Calculated properties

| crystal | symmetry | system | theory | remark | result |
|---|---|---|---|---|---|
| (001)-oriented K5HBr4 surface | #139 | 16.0 Å thick film | DFT-HSE06 | - | calculated lowest direct bandgap 4.601 eV |
| SrPtO3 | #148 | - | HISS | - | calculated lowest direct bandgap 4.057 eV |
| Sn3S4Se2 | #146 | freestanding sheet, thickness of 3 layers | r2SCAN+D3(BJ) | - | calculated lowest direct bandgap 1.420 eV |
| CeRu4Sn6 | #121 | - | N12 | doubtful: the gap is so narrow that the bands may be crossed or inverted | calculated lowest direct bandgap 0.144 eV |
| (100)-oriented MgPbS2 surface | #12 | 14.0 Å thick film | mBEEF | - | calculated lowest direct bandgap 1.729 eV |
| (001)-oriented FrCdI3 surface | #12 | 18.2 Å thick film | DFT-PBEsol | - | calculated lowest direct bandgap 2.797 eV |
| (001)-oriented GaTaO4 surface | #12 | 19.1 Å thick film | DFT-HSE06 | - | calculated lowest direct bandgap 5.527 eV |
| ordered InP0.5Sb0.5 | #8 | - | DFT-HSE06 | - | calculated lowest direct bandgap 0.457 eV; directional harmonic mean hole mass ⟨1/m_h*⟩⁻¹ 0.092 m_0 |
| (11-20)-oriented CdZn3Se2Te2 surface | #156 | 8.4 Å thick film | DFT-HSE06 | - | calculated lowest direct bandgap 2.543 eV |
| (110)-oriented CsBr2 surface | #139 | 13.8 Å thick film | MS1 | - | calculated lowest direct bandgap 2.686 eV |
| Pb2SnS3 | Imm2 | - | DFT (LDA) | doubtful: the gap is so narrow that the bands may be crossed or inverted | calculated lowest direct bandgap 0.096 eV |
| (11-20)-oriented YAlCO surface | #166 | 6.9 Å thick film | DFT-HSE06 | - | calculated lowest direct bandgap 2.205 eV |
| Sn3PtS8 | #166 | freestanding sheet, thickness of 2 layers | HSE06+D3 | - | calculated lowest direct bandgap 2.418 eV |
| fergusonite LuNbO4 | C2/c | (010) surface, 16.2 Å film | DFT-HSE06 | - | calculated lowest direct bandgap 5.010 eV |
| MgHgZnS3 | Imm2 | (100) surface, 7.9 Å film | HSE12s | - | calculated lowest direct bandgap 2.574 eV |
| (010)-oriented Cd5SSeTe3 surface | #8 | 8.9 Å thick film | DFT-HSE06 | - | calculated lowest direct bandgap 2.262 eV |